Simulation summary

PET-OMat-S (machine-learned potential) predicts that a free-standing 2D crystal of Mo₃Te₅Se (remark: doubtful: the cell and its end members may not have kept one structure) has an energy of mixing from MoTe2 and MoSe2 as such sheets of 6.961 meV/atom.

PBEsol predicts that a free-standing 2D crystal of Mo₂TeSe₃ has an energy of mixing from MoTe2 and MoSe2 as such sheets of -18.35 meV/atom.

PET-OMat-S (machine-learned potential) gives a free-standing 2D crystal of Mo₃TeSe₅ (remark: doubtful: the cell and its end members may not have kept one structure) an energy of mixing from MoTe2 and MoSe2 as such sheets of 5.655 meV/atom.

rSCAN gives a free-standing 2D crystal of MoTeSe (remark: doubtful: it includes the strain energy of another functional's geometry) an energy of mixing from MoTe2 and MoSe2 as such sheets of -42.57 meV/atom.

PW91 predicts that a free-standing 2D crystal of Mo₃Te₂Se₄ (remark: doubtful: it includes the strain energy of another functional's geometry) has an energy of mixing from MoTe2 and MoSe2 as such sheets of 6.647 meV/atom.